Calculated properties

With r2SCAN meta-GGA, we obtain for an O atom (bonded to 3 In and 1 Zn; 2.93 Å from the defect) at an O vacancy holding one H (charge +1; as H on metal; the missing O was bonded to 3 In; nearest metals In at 2.1 Å, In at 2.3 Å, In at 2.5 Å, In at 3.1 Å and In at 3.2 Å) in amorphous In-Zn oxide (In:Zn = 5:1) (remark: not checked against measurements; a learned potential made the glass; without the cell's charged background, about 0.2 eV higher per unit of positive charge; with the core hole its sign may differ) an initial-state O 1s core-level binding energy shift relative to the O average in the defect-free film of 0.05 eV and an initial-state chemical shift of the O 1s XPS binding energy from the same atom's defect-free value of 0.11 eV.
Calculations on Pt adatom on free-standing phosphorene with dielectric-dependent range-separated hybrid r2SCAN (remark: such values missed their lab check) yield a (0/−1) level relative to the valence band maximum of 2.20 eV, a (0/−1) level's depth below the conduction band minimum of -0.05 eV and a position of the 0/-1 defect transition level relative to E_vac of -3.55 eV.